Calculated properties

GeHgSe (Pmn2_1), under biaxial strain of +3.6% in the (001) plane, other dimensions fixed / GGA-PBEsol (remark: doubtful) / energy relative to the unstrained cell: 11.34 meV/atom
CrRuIr2 (P4/mmm), on the lattice of NbRuIr2 / DFT-LDA / net moment: 0.21 μB/atom
CuLuO2 (P6_3/mmc) / r2SCAN meta-GGA (remark: doubtful) / hole mass (harmonic mean over directions): 4.769 m_e
Br2Cl4SeTl2 (I4/mmm) / DFT-LDA / mean electron mass: 0.55 m_e
AgRuSr2Zn6 (C2/m) / GGA-PBEsol / density of states within about 0.2 eV of the Fermi level: 0.480 states/eV per atom
Ca5PdCu4 (P4/mmm), on the lattice of Ca5PdAg4 / DFT-LDA / density of states within about 0.2 eV of the Fermi level: 0.633 states/eV per atom
AlB2-type molybdenum diboride, -1% [1-100] uniaxial strain / HSE06 hybrid DFT / calculated band gap: 0.00 eV; vs expt.: unstrained MoB2 (hexagonal, P6/mmm): band gap 0 eV (metallic, no gap)
Co2Fe5 (C2/m), +3% [010] uniaxial strain / GGA-PBEsol / net moment: 2.28 μB/atom